Computed values

1. hexagonal InGaO3 (P63/mmc), -2.25% uniaxial strain along [11-20], other dimensions held: HSE06 calculated band gap 3.46 eV; vs expt.: unstrained InGaO3 (β-Ga2O3 type, C2/m): band gap = 3.3 eV (approximate)
2. Sc2ZrO (Cmmm, No. 65): HSE06 calculated band gap 0.00 eV
3. Hg2Cd4S3Se3 (P3m1, No. 156), in the unit cell of Hg2Zn4S3Se3: HSE06 calculated band gap 1.21 eV
4. ordered AlAs0.25Sb0.75 (P3m1, No. 156): LDA calculated band gap 0.28 eV
5. Sr2LaAl9 (R-3m, No. 166): HSE06 calculated band gap 0.00 eV
6. Co2PdPt5 (I4/mmm), +2.4% uniaxial strain along [001], other dimensions held: HISS calculated band gap 0.00 eV
7. Rb2SnCd2Te4 (C2/m), on the lattice of Rb2SnZn2Te4: PBEsol calculated band gap 0.84 eV
8. IrCoSi2 (P2_1, No. 4): r2SCAN calculated band gap 0.00 eV